Formula & Symmetry & System & Theory & Remark & Smallest-magnitude principal value of the ¹⁷O hyperfine tensor [MHz] & Oxygen-17 hyperfine interaction tensor eigenvalue with the middle absolute value [MHz] & Principal component of A(¹⁷O) with the largest absolute value [MHz] & Core contribution to the ¹⁷O Fermi contact term [MHz] \\
\hline
alpha-Al₂O₃ & - & gallium-for-aluminum substitution neighboring a carbon-for-aluminum substitution, charge 0, spin 1/2, about C1 symmetry, nucleus: O with 4 Al at 1.84 to 1.97 Å, 2.56 Å from the atom with the most spin & HSE06 & this charge is never the stable one & -4.72 & -4.90 & -13.7 & 1.90 \\
monoclinic ZrO2 & P21/c & C on O's site next to Hf on Zr's site, charge +1, spin 1/2, on the O site with 3 Zr at a mean 2.09 Å, about C1 symmetry, nucleus: O with 2 Zr at 2.06 to 2.11 Å and 1 Hf at 2.08 Å, 2.77 Å from the atom with the most spin & HSE06 & - & -7.17 & -7.25 & -19.1 & 3.04 \\
HfSiO₄ & I4₁/amd & titanium-for-hafnium substitution, charge -1, spin 1/2, about D2d symmetry, nucleus: O with 1 Si at 1.61 Å, 1 Hf at 2.08 Å and 1 Ti at 2.27 Å, 2.27 Å from the atom with the most spin, mean of 4 alike & HSE06 & - & 1.08 & 1.90 & 2.68 & -0.64 \\
monoclinic HfO₂ & P2₁/c & lutetium-for-hafnium substitution neighboring a fluorine-for-oxygen substitution, charge +1, spin 1/2, on the O site with 3 Hf at a mean 2.08 Å, about C1 symmetry, nucleus: O with 3 Hf at 2.06 to 2.17 Å, 2.52 Å from the atom with the most spin & HSE06 & - & 0.06 & 0.15 & -83.0 & 23.6 \\
rock salt MgO & - & sodium-for-magnesium substitution neighboring a lithium-for-magnesium substitution, charge -1, spin 1/2, about Cs symmetry, nucleus: O with 4 Mg at 2.03 to 2.16 Å and 1 Na at 2.26 Å, with the most spin & HSE06 & HSE06, which gave the structure, may spread the hole too far & 72.0 & 72.4 & -252 & 90.8 \\
cubic Y2O3 & Ia-3 & Hf on Y's site, charge 0, spin 1/2, on the Y site with 6 O at a mean 2.28 Å, about C1 symmetry, nucleus: O with 4 Y at 2.21 to 2.29 Å, 4.47 Å from the atom with the most spin & HSE06 & - & -10.9 & -11.3 & -21.8 & 2.23 \\
ordered Hf₀.₅Zr₀.₅O₂ & Pc & gold-for-hafnium substitution, polar orthorhombic phase, Hf and Zr in alternate (001) planes, charge -2, spin 1/2, about C1 symmetry, nucleus: O with 2 Zr at 2.10 to 2.30 Å and 2 Hf at 2.15 to 2.23 Å, 4.46 Å from the atom with the most spin & HSE06 & - & -2.28 & -2.31 & -6.54 & 1.04 \\
monoclinic Ga₂O₃ & - & lithium in an interstitial position neighboring an iron-for-gallium substitution, charge +1, spin 5/2, on the Ga site with 6 O at a mean 2.00 Å, about C1 symmetry, nucleus: O with 2 Ga at 1.83 to 1.96 Å and 1 Fe at 1.94 Å, 1.94 Å from the atom with the most spin & HSE06 & - & -9.59 & -12.5 & -18.8 & 3.91 \\